Simulation summary

Within r²SCAN, the (010) surface of Ba2SrUO6 (P21/c) (remark: perhaps lowered by a distortion) is found to have a surface energy of 0.94 J/m2. Within r²SCAN, BaZnTe2O7(031) surface (Ama2) is found to have a surface energy of 0.76 J/m2. Hf2Zn3(151) surface (Cmcm) was studied in r²SCAN, where its surface energy equals 1.82 J/m2. Nb2SiTe4(010) surface (P-1) was studied in r2SCAN+rVV10, where its surface energy equals 0.17 J/m2. Pr3Si2S8I(110) surface (C2/c) was studied in r2SCAN+rVV10, where its surface energy equals 0.60 J/m2. Within r²SCAN, GdZnGa(10-12) surface (P63/mmc) is found to have a surface energy of 1.16 J/m2. ordered Sc0.25Ga0.75N(11-1) surface (Cm) was studied in r²SCAN, where its surface energy equals 1.61 J/m2. Within r2SCAN+rVV10, the (011) surface of Bi4O4Se3 (Amm2) is found to have a surface energy of 0.64 J/m2. HgPb2Sb2(01-12) surface (R-3m) was studied in r2SCAN+rVV10 (remark: perhaps lowered by a distortion), where its surface energy equals 0.46 J/m2. Within r2SCAN+rVV10, Na2ZnSiO4(100) surface (Pc) is found to have a surface energy of 1.02 J/m2. Within r2SCAN+U, Ca2W3O8(100) surface (Cm) (remark: perhaps lowered by a distortion) is found to have a surface energy of 1.01 J/m2. Within r²SCAN, ordered Hf0.875Zr0.125O2(11-3) surface (P-1) is found to have a surface energy of 1.24 J/m2. Within r2SCAN+rVV10, AgMg2GaTe4(100) surface (Pmn21) is found to have a surface energy of 0.40 J/m2. HfPt8(110) surface (I4/mmm) was studied in r2SCAN+rVV10, where its surface energy equals 2.31 J/m2. Within r²SCAN, Hf4GaSi(112) surface (P4/mcc) is found to have a surface energy of 2.18 J/m2. Within r²SCAN, Li4Ti2O5(100) surface (Cmmm) is found to have a surface energy of 0.85 J/m2.